{"formula": "Ti adatom on a free-standing 1T-ZrS₂ monolayer with a nearest-neighbour S divacancy across the layer, one vacancy in the top and one in the bottom face", "xc": "rev-vdW-DF2 on r2SCAN+rVV10 geometries", "remark": "the same calculation in r2SCAN+rVV10 missed its lab check; includes a lasting relaxation of the sheet; the empty opening is metastable", "saddle-point energy for permeation through the sheet, relative to an adatom on the pristine sheet [eV]": 1.20}
{"formula": "isolated Pd atom on substrate-free 1H-MoSe₂ single layer with two side-by-side through-thickness Se divacancies", "xc": "rev-vdW-DF2 on r2SCAN+rVV10 geometries", "remark": "the same calculation in r2SCAN+rVV10 missed its lab check", "most favorable site energy, adatom on the perfect sheet as reference [eV]": -1.87}
{"formula": "Cl/V_C-graphene (one Cl atom, single vacancy, free-standing sheet)", "xc": "HSE06-D3(BJ) on r2SCAN+rVV10 geometries", "remark": "barely checked against measurements", "lowest-energy-site energy relative to adsorption on the pristine layer [eV]": -2.28}